4H-SiC(0001), with one H on each top Si atom, after replacing 9.2 H per nm² by I, removal of one surface atom as SiI3(g), 0.98 nm² cell by HSE06//r2SCAN+rVV10 (remark: not checked against measurements; a rebuilt layer, which a real surface needn't reach; an upper bound; on the hexagonally stacked one of this polytype's two terraces) -> lowest removal energy found among the sites, with any ligands supplied by the surface 0.05 eV
H-adsorbed Ru(10-10) (θ = 4.4 H/nm², initially adsorbate-free surface), removal of one surface atom as Ru(g), surface area of 0.92 nm² per cell by r2SCAN+rVV10 (remark: not checked against measurements; an upper bound; its electronic state is in doubt; r2SCAN+rVV10's magnetism here may be an artefact) -> lowest removal energy found among the sites, with any ligands supplied by the surface 7.90 eV
rearranged F-bearing amorphous Al2O3 surface at an adsorbed HF coverage of 5.4 nm⁻², removal of one surface atom as H2O(g), surface area of 1.11 nm² per cell by RPBE//r2SCAN+rVV10 (remark: not checked against measurements; a rebuilt layer, which a real surface needn't reach; an upper bound; one patch of a glass that a learned potential made) -> lowest removal energy found among the sites, with any ligands supplied by the surface 0.71 eV
(0001) surface of AlN, three quarters of its topmost aluminum atoms capped by OH and the remainder by H2O, following adsorption of 2.0 HCl per square nanometer, removal of one surface atom as NH3(g), surface area of 1.00 nm² per cell by RPBE//r2SCAN+rVV10 (remark: not checked against measurements; a rebuilt layer, which a real surface needn't reach; an upper bound; the polar slab has an unscreened field; the starting surface has a lower form) -> lowest removal energy found among the sites, with any ligands supplied by the surface 2.15 eV